First-principles data

(11-20)-oriented Ti2Ta2Ru3Cu surface in R3m, t_film = 10.9 Å by DFT (r2SCAN) → WF 4.49 eV
(110)-oriented LaPtAuGa2 surface in P4/nmm, t_film = 8.7 Å by DFT-PBEsol → WF 3.99 eV
(010)-oriented Pd2InSb surface in P21/c, t_film = 9.4 Å by DFT (LDA) → WF 4.53 eV
TiSnTaS6 in Cm, sheet, 1 layer by r²SCAN+rVV10+SOC → WF 5.68 eV
Sc4PdCu2Ga in R-3m, (10-10) surface, 4.0 Å film by DFT-PBEsol → WF 3.35 eV
(110)-oriented Ba4Mg5Y surface in P4/mmm, t_film = 8.7 Å by DFT-PBEsol → WF 2.71 eV
(010)-oriented Ti6CoCu5 surface in Cmm2, t_film = 12.9 Å by hybrid DFT (HSE06) → WF 4.26 eV
Zr3GeO in Cmcm, (110) surface, 13.4 Å film by vdW-DF2 → WF 3.95 eV